Computed values

compound & space group & case & theory & remark & result \\
\hline
wurtzite AlN & P63mc & Ga on Al's site next to Hf on Al's site, charge 0, spin 1/2, about C1 symmetry, nucleus: Al with 4 N at 1.90 to 1.92 Å, 2.97 Å from the atom with the most spin & r²SCAN on HSE06 geometries & - & aluminum-27 nuclear quadrupole coupling eQV_zz/h -1.77 MHz; Voronoi spin population of the atom 0.124 electrons \\
α-Al2O3 & R-3c & F on O's site next to Mg on Al's site, charge +1, spin 1/2, about C1 symmetry, nucleus: Al with 6 O at 1.83 to 1.98 Å, 1.88 Å from the atom with the most spin & HSE06 hybrid DFT & HSE06, which gave the structure, may spread the hole too far & aluminum-27 nuclear quadrupole coupling eQV_zz/h -2.20 MHz; ηQ 0.23; Voronoi spin population of the atom -0.008 electrons; atomic s spin population ρs (PAW sphere) -0.003 electrons; integrated p spin density inside the atomic PAW sphere -0.005 electrons; d contribution to the site's PAW-sphere spin magnetisation -0.002 electrons \\